Calculated properties

Crystal; Space group; System; Method; Remark; Result
Ti2WNi(110) surface; P4/mmm; 6.6-Å-thick slab; DFT (r2SCAN); -; E_surf 2.50 J/m2
cubic BaFeO3; -; germanium on the iron site (Ge_Fe), 1 out of 7; DFT (PBEsol); doubtful: the result may have an error that comes from the set-up or the analysis; max. atomic spin moment m_s 2.804 μ_B
MgPb3Sn2Te6; P-1; sulfur on the tellurium site (S_Te) (next to 3 Pb and 3 Sn), 1 out of 18; DFT (r2SCAN); -; "lattice parameter a 4.497 Å; cell length b 9.050 Å; lattice parameter c 10.06 Å; average nearest-neighbor distance at the 6-coordinate dopant site 3.093 Å; relative change in mean atomic volume -0.872 %"
Ta2NbW5(100) surface; I4/mmm; 11.3-Å-thick slab; DFT (r2SCAN); doubtful; DOS near E_F (about ±0.2 eV) 0.612 states/eV per atom
HfTiZnGa; I-4m2; (100) surface, 4.1 Å film; hybrid DFT (HSE06); -; work function φ 3.77 eV
Pt3Se4; R-3m; iodine on the selenium site (I_Se) (site 2 of 2), 1 out of 16; PET-MAD-S 1.6 (machine-learned potential); doubtful: it includes the strain energy of another functional's geometry; ΔE_sub 0.47 eV
SrAuP; I-4m2; -; DFT (PBEsol); -; "DOS near E_F (about ±0.2 eV) 0.199 states/eV per atom; Hill shear modulus 34.87 GPa; polycrystalline Young's modulus (Hill) 90.57 GPa; elastic stiffness coefficient c11 124.7 GPa; elastic stiffness coefficient c12 39.56 GPa; elastic stiffness coefficient c13 49.04 GPa"
chalcopyrite silver aluminum sulfide; -; palladium on the aluminum site (Pd_Al), 1 out of 8; DD-RSH-CAM; -; "calculated highest occupied to lowest unoccupied eigenvalue gap 1.680 eV; net spin magnetic moment per cell 3 μ_B; max. atomic spin moment m_s 1.224 μ_B"
RuCo2CuAl4; I4/mmm; -; DFT (PBEsol); -; mean atomic volume 12.1 Å³/atom
LaNdNi4Ge2Sb2; Imma; -; DFT (PBEsol); -; "DOS near E_F (about ±0.4 eV) 1.073 states/eV per atom; spin polarization near the Fermi level 49.01 %; max. atomic spin moment m_s 3.027 μ_B"
orthorhombic perovskite scandium aluminate; -; tin on the scandium site (Sn_Sc), 1 out of 8; BEEF-vdW; doubtful: it includes the strain energy of another functional's geometry; ΔE_sub 6.80 eV
MgHfN2; R-3m; -; TASK; -; calculated electronic band gap 2.12 eV
Ru3Ir2NiAl2(110) surface; P4/mmm; 3.9-Å-thick slab; r2SCAN+rVV10; -; E_surf 3.02 J/m2
ilmenite-type calcium stannate; -; platinum on the tin site (Pt_Sn), 1 out of 8; hybrid DFT (HSE06); -; "lattice parameter a 5.480 Å; lattice parameter c 15.29 Å; average nearest-neighbor distance at the 6-coordinate dopant site 2.025 Å; relative change in mean atomic volume -0.673 %"
half-Heusler NbCoGe; -; neutral germanium vacancy (V_Ge), 48 atoms per supercell; DFT (PBEsol); doubtful: the moment doesn't fit the electron count, so bands are partly filled on this k-mesh; "calculated maximum bandgap in the neighbourhood of the Fermi energy 0.313 eV; calculated highest occupied to lowest unoccupied eigenvalue gap 0.000 eV"
Rh2Pd(0001) surface; P-3m1; 13.2-Å-thick slab; DFT (r2SCAN); -; work function φ 5.28 eV
Ta2Nb5(10-11) surface; R-3m; 7.9-Å-thick slab; hybrid DFT (HSE06); doubtful: it includes the strain energy of another functional's geometry; E_surf 2.66 J/m2
PdSeO3 (palladium selenite); C2/m; ultrathin sheet, layer count 2; rVV10; -; harmonic average of the effective mass of holes over crystal directions 1.639 m_0
Re3Ru(100) surface; Imm2; 4.1-Å-thick slab; DFT (r2SCAN); -; DOS near E_F (about ±0.2 eV) 0.806 states/eV per atom
Mg2TiO4 (magnesium orthotitanate); P4_122; gold on the magnesium site (Au_Mg) (4-fold site), 1 out of 8; DFT (LDA); doubtful: it includes the strain energy of another functional's geometry; ΔE_sub 7.64 eV
ordered Ba0.8Ca0.2Te; -; thin film exposing the (11-20) face, ~10 Å slab cut parallel to {110} of the cubic parent structure, with Pb occupying the outermost Ba sites; HISS; -; calculated electronic band gap 1.50 eV
YNbIr2Sb2(010) surface; Pmn2_1; 9.0-Å-thick slab; DFT (LDA); doubtful: it includes the strain energy of another functional's geometry; E_surf 1.53 J/m2
MgV2Ga4; I4/mmm; Mo substituting for V, 1 in 8; DFT (PBEsol); doubtful: the cells may be in different spin or electronic states, so their differences needn't come from the stated change; DOS near E_F (about ±0.4 eV) 0.461 states/eV per atom
Mg2Ge3O8; P6_3mc; -; hybrid DFT (HSE06); -; "calculated maximum bandgap in the neighbourhood of the Fermi energy 4.800 eV; calculated highest occupied to lowest unoccupied eigenvalue gap 4.800 eV"